First-principles data

Calculations on NbTiSi2 (Cmmm) with vdW-DF-cx yield a DOS within ~0.2 eV of EF of 0.506 states/eV per atom.
With r2SCAN meta-GGA, we obtain for InAuAlAs3 (Cm) a DOS within ~0.2 eV of EF of 0.443 states/eV per atom.
With DFT (PBEsol), we obtain for Pd3Fe (Pm-3m) (on the lattice of Co3Fe) a DOS within ~0.2 eV of EF of 1.024 states/eV per atom, a mean carrier speed at the Fermi energy of 3.237 10⁵ m/s, a spin polarization P close to the Fermi level of -47.95 % and a highest spin magnetic moment among all atomic sites of 2.743 μ_B. In experiments on unstrained Pd3Fe (Cu3Au type, Pm-3m), the ordered moment is 2.7 μB (for Fe).
With r2SCAN meta-GGA, we obtain for orthorhombic Ti2Mo2CN3 (Imm2) a DOS within ~0.2 eV of EF of 0.347 states/eV per atom.
Calculations on α-MoB2 with AM05 yield a DOS within ~0.2 eV of EF of 0.478 states/eV per atom and a mean carrier speed at the Fermi energy of 6.590 10⁵ m/s.
Calculations on hexagonal LaNiLi (P-62m) (-3.6% uniaxial deformation along [0001]) with r2SCAN meta-GGA yield a DOS within ~0.2 eV of EF of 0.601 states/eV per atom.
Calculations on hexagonal WTaS4 (P-6m2) with DFT-LDA yield a DOS within ~0.2 eV of EF of 0.383 states/eV per atom.
Calculations on Pt2BeGe (Fm-3m) with optB88-vdW yield a DOS within ~0.2 eV of EF of 0.540 states/eV per atom and a mean carrier speed at the Fermi energy of 5.881 10⁵ m/s.
Calculations on orthorhombic Ba3Al2Si2 (Immm) ((100) in-plane biaxial strain of -3%) with MS2 yield a DOS within ~0.2 eV of EF of 0.411 states/eV per atom.
With DFT (PBE), we obtain for trigonal HfZr2Se6 (P-3m1) (remark: doubtful) a DOS within ~0.2 eV of EF of 0.392 states/eV per atom.
Calculations on rhombohedral PbIrAs2 (R3m) (at a pressure of 4 GPa) with r2SCAN meta-GGA yield a DOS within ~0.2 eV of EF of 0.444 states/eV per atom and a mean carrier speed at the Fermi energy of 5.656 10⁵ m/s.
With revTPSS, we obtain for monoclinic Ti3PtSi4 (Pm) a DOS within ~0.2 eV of EF of 0.616 states/eV per atom.
With r2SCAN meta-GGA, we obtain for monoclinic Sb4Bi3Br3 (C2/m) (at a pressure of 4 GPa) (remark: doubtful) a DOS within ~0.2 eV of EF of 0.329 states/eV per atom.
Calculations on orthorhombic Hf2VCN2 (Imm2) (-4.5% (010) biaxial strain, out-of-plane dimension fixed) with rSCAN (remark: not the ground state; doubtful) yield a DOS within ~0.2 eV of EF of 0.439 states/eV per atom.
Calculations on Th2Sn3Bi3 (R-3m) (+3% uniaxial strain along [0001]) with DFT-LDA (remark: doubtful) yield a DOS within ~0.2 eV of EF of 0.677 states/eV per atom.
Calculations on trigonal GeSi4C (P3m1) with DFT (PBEsol) yield a DOS within ~0.2 eV of EF of 0.144 states/eV per atom.